First-principles data

Mn$_{3}$Ge$_{2}$ (space group R-3m, #166) by PET-OMat-S (machine-learned potential) -> lowest Γ-point phonon frequency excluding acoustic modes (imaginary reported as negative) 105.7 cm-1
TiCu2Al4 (space group R3m) by PBEsol -> lowest Γ-point phonon frequency excluding acoustic modes (imaginary reported as negative) 62.33 cm-1
Ga$_{5}$NAs$_{4}$ (space group Imm2, #44) by PET-OMAD-S (machine-learned potential) -> lowest Γ-point phonon frequency excluding acoustic modes (imaginary reported as negative) 58.55 cm-1
V$_{2}$WSi$_{6}$ (space group C222, #21) by PBEsol -> lowest Γ-point phonon frequency excluding acoustic modes (imaginary reported as negative) 156.9 cm-1
RuPdAs (space group F-43m) by PBEsol -> lowest Γ-point phonon frequency excluding acoustic modes (imaginary reported as negative) 212.7 cm-1
HgZn$_{2}$SSe$_{2}$ (space group Imm2, #44) by Stillinger-Weber (force field) -> lowest Γ-point phonon frequency excluding acoustic modes (imaginary reported as negative) 67.61 cm-1
TiCoAs (space group Pnma, #62) by SevenNet-l3i5 (machine-learned potential) -> lowest Γ-point phonon frequency excluding acoustic modes (imaginary reported as negative) 96.49 cm-1
FeCo$_{5}$Pd (space group R3m, #160) by EAM (force field) -> lowest Γ-point phonon frequency excluding acoustic modes (imaginary reported as negative) 49.41 cm-1
ordered Rb$_{0.6}$Li$_{0.4}$I (space group Immm, #71) by PET-OMAD-S (machine-learned potential) -> lowest Γ-point phonon frequency excluding acoustic modes (imaginary reported as negative) 23.10 cm-1
LaPSe (space group Pnma, #62) by PET-OMAD-S (machine-learned potential) -> lowest Γ-point phonon frequency excluding acoustic modes (imaginary reported as negative) 54.09 cm-1
CaInAs (space group P4/nmm, #129) by PBEsol -> lowest Γ-point phonon frequency excluding acoustic modes (imaginary reported as negative) 45.04 cm-1
Sc$_{5}$AsSe$_{5}$ (space group C2/m, #12) by MACE-MPA-0 (machine-learned potential) -> lowest Γ-point phonon frequency excluding acoustic modes (imaginary reported as negative) 68.46 cm-1
NiAuSn2 (space group Pmmn) by PBEsol -> lowest Γ-point phonon frequency excluding acoustic modes (imaginary reported as negative) 42.34 cm-1
Rh$_{4}$PtGa$_{5}$ (space group P4/mmm, #123) by PBEsol -> lowest Γ-point phonon frequency excluding acoustic modes (imaginary reported as negative) 33.68 cm-1
Mg$_{3}$ZnAl (space group C2/m, #12) by PET-OMat-S (machine-learned potential) -> lowest Γ-point phonon frequency excluding acoustic modes (imaginary reported as negative) 55.31 cm-1
YCo$_{2}$BGe (space group I4mm, #107) by PBEsol -> lowest Γ-point phonon frequency excluding acoustic modes (imaginary reported as negative) 176.1 cm-1